Simulation summary

We ran GGA-PBEsol on AcBi2KLi2 in P-3m1, no. 164 and found that its bulk modulus is 22 GPa. When Ag2InGaGeO6 in C2 is calculated with r2SCAN meta-GGA, the bulk modulus is 107 GPa.